DFT results

r2SCAN+rVV10 run on 8-formula-unit CaTiO3 perovskite supercell with 2 Na substituted for Ca and 2 Ta for Ti, stress-free P1 structure, one SQS configuration, axes of the pseudocubic cell with a ≤ b ≤ c (remark: not checked against measurements; the perovskite cell's tilts and polarity may come from its cation order) finished: average bond angle at the anions bridging octahedra = 154.2 degrees, maximum deviation from 90° of the angles between lattice vectors = 1.0 degrees